First-principles data

| crystal | symmetry | case | theory | remark | net magnetic moment of the simulation cell (spin only) [μ_B] | maximum atom-resolved spin moment [μ_B] |
|---|---|---|---|---|---|---|
| HfGe2SiO8 | #47 | Ga substituting for Ge (site 1 of 2), sublattice concentration 1/6 | HSE06 | doubtful | 0.000 | 0.000 |
| FeSi-type osmium monosilicide | - | Co substituting for Os, Co doping level: 25% | LDA | doubtful: the moment doesn't fit the electron count, so bands are partly filled on this k-mesh | 0.842 | 0.469 |